Calculated properties

At the level of a mean-field microkinetic model on r2SCAN+rVV10//rev-vdW-DF2 (worse than guessing on published processes), thermal (non-plasma) ALD of TiSi2 on the Si/Ti-terminated C54-TiSi2(131) surface (lattice axes a < b < c), TiCl4 first, then Si2H6 (doses: 10 Pa for 2 s then 100 Pa for 10 s, with 5 s purges) (remark: this model missed its lab check; some by-products' volatility is assumed; saturation is unsure, as dense layers rebuild the surface; no growth of TiSi2; that may be false, as this functional puts deposition too far uphill) shows a net areal density of Si atoms added per cycle at 100 °C of 0.00 atoms/nm², a net areal density of Ti atoms added per cycle at 100 °C of 0.00 atoms/nm², a net areal density of Si atoms added per cycle at 200 °C of 0.00 atoms/nm², a net areal density of Ti atoms added per cycle at 200 °C of 0.00 atoms/nm², a net areal density of Si atoms added per cycle at 300 °C of 0.00 atoms/nm² and a net areal density of Ti atoms added per cycle at 300 °C of 0.00 atoms/nm².